Calculated properties

Sr(BF4)Br (Pmn21) by r²SCAN => distance to the next valence band 0.00 eV
Ag$_2$Sc$_2$GeO$_6$ (C2/m) by r²SCAN => distance to the next valence band 1.15 eV
cubic antiperovskite Na$_3$OCl by r²SCAN => distance to the next valence band 0.00 eV
TlSmTe$_2$ (R$\bar{3}$m) by r2SCAN+rVV10 => distance to the next valence band 0.91 eV
Li$_4$PoO$_5$ (P$\bar{1}$) by r²SCAN => distance to the next valence band 0.00 eV
BaYAgTe$_3$ (P2$_1$/m) by r2SCAN+rVV10 => distance to the next valence band 0.11 eV
C$_{14}$H$_{17}$FN$_2$O$_2$S (P2$_1$) by r2SCAN+rVV10 => distance to the next valence band 0.00 eV
CsTlCu$_2$I$_4$ (I222) by r2SCAN+rVV10 => distance to the next valence band 0.14 eV
Tl$_2$HgBr$_4$ (C2/m) by r2SCAN+rVV10 => distance to the next valence band 0.15 eV
K$_3$CeSc$_3$Se$_8$ (R$\bar{3}$m) by r2SCAN+rVV10 => distance to the next valence band 0.00 eV
LiAg$_2$Bi$_3$S$_6$ (C2/m) by r²SCAN => distance to the next valence band 0.02 eV
Rb$_3$Ac$_2$BiS$_6$ (C2/m) by r2SCAN+rVV10 => distance to the next valence band 0.16 eV